Simulation summary

- fluorite CeO2, Ce-site Ir: DD-RSH-CAM (remark: spin-orbit coupling matters here, and is left out; less sure for a partly filled d or f shell; r2SCAN misplaces the host's 4f levels; a charge may not be stable) transition level above valence band (-1/-2) 3.18 eV, transition level below conduction band (-1/-2) 1.95 eV, transition level above valence band (-2/-3) 3.38 eV, transition level below conduction band (-2/-3) 1.75 eV
- ordered Mg0.125Zn0.875Se (F-43m), Mg-site Hf, atomically ordered alloy: DD-RSH-CAM (remark: spin-orbit coupling matters here, and is left out; less sure for a partly filled d or f shell) transition level above valence band (+2/+1) 2.13 eV, transition level below conduction band (+2/+1) 1.07 eV, transition level above valence band (+1/0) 3.09 eV, transition level below conduction band (+1/0) 0.11 eV
- OH on S's site in free-standing monolayer MoSSe (Janus 2H): rev-vdW-DF2 (remark: a carrier spreads over the cell; such values missed their lab check) transition level above valence band (+1/0) 1.17 eV, transition level below conduction band (+1/0) 0.45 eV, transition level relative to the vacuum level (+1/0) -4.70 eV
- 4H-SiC (P63mc), Al on Si's site next to Sc on Si's site, in its lowest form at each charge: HSE06 (remark: the pair may not be bound; its two charges lie on unlike sites or axes; not checked against measurements) transition level above valence band (-1/-2) 1.17 eV, pressure coefficient of the transition level's height above the valence band (-1/-2) 7 meV/GPa, pressure coefficient of the transition level's depth below the conduction band (-1/-2) -4 meV/GPa
- adatom of Zr on free-standing monolayer ZrNCl (β): dielectric-dependent range-separated hybrid r²SCAN (remark: depends on the cell's size; the same atoms are lower as another defect; such values missed their lab check) transition level above valence band (+2/+1) 2.42 eV, transition level below conduction band (+2/+1) 1.46 eV, transition level relative to the vacuum level (+2/+1) -5.55 eV
- ordered In0.25Al0.75P (P-43m), Cl at an interstitial site, atomically ordered alloy: HSE06 (remark: a lower state may be missing; the host's gap may be too narrow; this method missed its lab check) transition level above valence band (+1/-1) 1.37 eV, transition level below conduction band (+1/-1) 1.03 eV
- anatase O2Ti (I41/amd), Ti-site Er: HSE06 (remark: the carriers may be the host's own; a charge may not be stable; the host's gap is unsure; not checked against measurements; 4f levels left out) transition level above valence band (+3/+1) 0.64 eV, transition level below conduction band (+3/+1) 3.03 eV
- diamond cubic Si, Bi–C complex (Bi(Si)–C(Si)), net magnetization 1 μB (q = 0), 0 μB (q = -1): HISS (remark: this method missed its lab check) transition level above valence band (0/-1) 1.29 eV, transition level below conduction band (0/-1) 0.13 eV
- cubic BP, B-site K: G₀W₀@r²SCAN + r²SCAN relaxation energies (remark: not converged with the cell's size; not checked against measurements) transition level above valence band (+1/0) 0.80 eV, transition level above valence band (0/-1) 1.35 eV
- zinc-blende AsB, Si–vacancy complex (Si(B)–V(B)), charge-state-specific ground-state geometry: r2SCAN (remark: not checked against measurements) transition level above valence band (-1/-2) 0.96 eV, pressure coefficient of the transition level's height above the valence band (-1/-2) 1 meV/GPa, pressure coefficient of the transition level's depth below the conduction band (-1/-2) -8 meV/GPa
- wurtzite AlN (P63mc), S–vacancy complex (S(N)–V(Al)), net magnetization 1 μB (q = -1), 0 μB (q = -2): HSE06 transition level above valence band (-1/-2) 2.47 eV, transition level below conduction band (-1/-2) 3.12 eV
- ordered Hf0.5Zr0.5O2 (P-1), Hf-site Rh, atomically ordered alloy: r²SCAN with HSE06 band edges (remark: less sure for a partly filled d or f shell; an unsure finite-size correction; the host's gap may be too narrow) transition level above valence band (-3/-5) 5.03 eV, transition level below conduction band (-3/-5) 0.35 eV
- ordered In0.5Al0.5P (P-4m2), Al-site Mn: DD-RSH-CAM (remark: less sure for a partly filled d or f shell; this method missed its lab check) transition level above valence band (0/-1) 0.27 eV, transition level below conduction band (0/-1) 2.11 eV
- zircon-type O4SiZr, Si-site Cr: G₀W₀@r²SCAN + r²SCAN relaxation energies (remark: less sure for a partly filled d or f shell; the host's gap may be too narrow; not converged with the cell's size; not checked against measurements) transition level above valence band (+2/+1) 1.77 eV
- α-quartz O2Si (P3221), P–Sn complex (P(Si)–Sn(Si)), spin-polarized, total moment 1 μB at charge state 0 and 0 μB at charge state -1, not the lowest-energy structure but a metastable one at charge state 0: HISS (remark: this method missed its lab check) transition level above valence band (0/-1) 5.86 eV, transition level below conduction band (0/-1) 3.11 eV
- Pb2ZrTiO6 (R3m), Nb on Pb's site, on the 3a site with 9 O neighbours at a mean 2.77 Å: HSE06 (remark: a lower state may be missing; less sure for a partly filled d or f shell; a charge may not be stable; the host's gap is unsure) transition level above valence band (+2/+1) 3.05 eV, transition level below conduction band (+2/+1) 0.87 eV, transition level above valence band (+1/0) 3.15 eV, transition level below conduction band (+1/0) 0.76 eV
- cubic O3Sc2, Ru at an interstitial site: r²SCAN with HSE06 band edges (remark: a lower state may be missing; less sure for a partly filled d or f shell; the host's gap may be too narrow) transition level above valence band (+2/+1) 3.91 eV, transition level below conduction band (+2/+1) 1.78 eV, transition level above valence band (+1/0) 4.40 eV, transition level below conduction band (+1/0) 1.30 eV
- α-Ga2O3, O-site Se: HSE06 (remark: an unsure finite-size correction; the host's gap may be too narrow) transition level above valence band (+6/+5) 0.99 eV, transition level below conduction band (+6/+5) 3.65 eV
- an extra Ir atom in hydrogenated amorphous carbon (a-C:H) with 36% H, mean over cells' lowest sites: r²SCAN+rVV10 on r²SCAN geometries (remark: not checked against measurements; the glass is a bond-switching model; charge or spin leaves the guest in some cells) transition level above valence band (0/-1) 1.46 eV
- zinc-blende CdTe, Cd-site Ru, spin-polarized, total moment 1 μB at charge state +1 and 2 μB at charge state 0, not the lowest-energy structure but a metastable one at charge state 0: r2SCAN (remark: this method missed its lab check) transition level above valence band (+1/0) 0.51 eV, transition level below conduction band (+1/0) 0.66 eV
- zinc-blende SZn, S-site P: DD-RSH-CAM (remark: not converged with the cell's size; a charge may not be stable; this method missed its lab check) transition level above valence band (+2/+1) 0.22 eV, transition level below conduction band (+2/+1) 3.87 eV
- MgZnO2 (Pmc21), interstitial Al, an ordered alloy: HSE06 (remark: a lower state may be missing; the host's gap may be too narrow; this method missed its lab check) transition level above valence band (+3/+1) 3.23 eV, transition level below conduction band (+3/+1) 0.63 eV
- P substituting for S in an isolated 2H-WS2 monolayer biaxially compressed by 2%: rev-vdW-DF2 (remark: depends on the cell's size; a carrier spreads over the cell; such values missed their lab check) transition level above valence band (0/-1) 0.50 eV, transition level below conduction band (0/-1) 1.37 eV, transition level relative to the vacuum level (0/-1) -5.34 eV
- zincite (OZn), Ag–vacancy complex (Ag(Zn)–V(O)), net magnetization 0 μB (q = +1), 1 μB (q = 0): HSE06 (remark: one charge is never the lowest (negative U)) transition level above valence band (+1/0) 1.68 eV, transition level below conduction band (+1/0) 0.86 eV
- Cl adatom on a freestanding BiOCl monolayer: HSE06 (remark: the same atoms are lower as another defect; such values missed their lab check) transition level above valence band (+1/0) 0.35 eV, transition level below conduction band (+1/0) 3.42 eV, transition level relative to the vacuum level (+1/0) -7.83 eV
- Si_Se in free-standing monolayer GaSe: r²SCAN+rVV10 + spin-orbit coupling (remark: such values missed their lab check) transition level above valence band (0/-1) 1.60 eV, transition level below conduction band (0/-1) 0.97 eV, transition level relative to the vacuum level (0/-1) -4.46 eV, transition level above valence band (-1/-2) 2.66 eV, transition level below conduction band (-1/-2) -0.09 eV, transition level relative to the vacuum level (-1/-2) -3.40 eV
- O3W (P21/c), W-site Mn: HSE06 (remark: less sure for a partly filled d or f shell; a charge may not be stable; an unsure finite-size correction; the carriers may be the host's own; the host's gap is unsure; a less sure level; this method missed its lab check) transition level above valence band (-4/-5) 3.04 eV, transition level below conduction band (-4/-5) 0.12 eV
- rhombohedral AlLaO3, N at an interstitial site: HSE06 (remark: a lower state may be missing; the guest may have taken a host atom's site; r2SCAN misplaces the host's 4f levels; the host's gap may be too narrow; this method missed its lab check) transition level above valence band (-1/-3) 4.38 eV, transition level below conduction band (-1/-3) 1.10 eV
- rutile SnO2 (P42/mnm), Ag on Sn's site, net spin 2 μB at charge -1 and 1 μB at charge -2: r2SCAN (remark: one charge would lose its carrier to a band; this method missed its lab check) transition level above valence band (-1/-2) 2.22 eV, transition level below conduction band (-1/-2) -0.45 eV
- monoclinic HfO2 (P21/c), Ta–H complex (Ta(Hf)–H(i)), net magnetization 0 μB (q = 0), 1 μB (q = -1): r2SCAN (remark: this method missed its lab check) transition level above valence band (0/-1) 4.25 eV, transition level below conduction band (0/-1) 0.33 eV
- cubic diamond (C), substitutional In dopant, net magnetization 2 μB (q = +1), 1 μB (q = 0): HSE06 transition level above valence band (+1/0) 0.71 eV, transition level below conduction band (+1/0) 4.58 eV
- diamond-cubic Ge (Fd-3m), B–vacancy complex (B(Ge)–V(Ge)), net magnetization 1 μB (q = 0), 0 μB (q = -1): HSE06 (remark: the spin is unsure; the pair isn't bound at some charges) transition level above valence band (0/-1) 0.15 eV, transition level below conduction band (0/-1) 0.64 eV